Computed values

Task: estimate the DFT (PBEsol) result for Ti2Pd2NiCuZn2 (space group P-4m2).
Answer: volume 13.6 Å³/atom

Task: estimate the DFT-LDA result for KAlSiO4 (space group I-4) (under biaxial strain of +1.2% in the (110) plane).
Answer: calculated band gap 4.46 eV

Q: What does SG4 give for Cs2Na2OAt2 (space group I4/mmm)?
A: The volume is 36.7 Å³/atom.

Q: What does r2SCAN meta-GGA give for ordered NaInS1.5Te0.5 (space group C2)?
A: The hole mass (harmonic mean over directions) is 0.660 m_e, the shear modulus (Hill average) is 8.88 GPa, the Young's modulus (Hill average) is 24.01 GPa, the Poisson's ratio (Hill average) is 0.351 and the longitudinal speed of sound in a polycrystal is 3.287 km/s.

Task: estimate the optB88-vdW result for Ti3W2Ru (space group P4/mmm).
Answer: energy of formation -0.23 eV/atom

Q: What does r2SCAN meta-GGA give for ordered Ca2CuSb0.5As0.5Bi (space group Cm)?
A: The lowest optical phonon at the zone centre (negative if imaginary) is 44.11 cm⁻¹.

Task: estimate the r2SCAN meta-GGA result for Ta5Ni (space group C2/m).
Answer: lowest optical phonon at the zone centre (negative if imaginary) 102.2 cm⁻¹

Q: What does DFT-LDA give for LiHS (space group Ama2) (in the LiHSe lattice)?
A: The static permittivity is 5.7.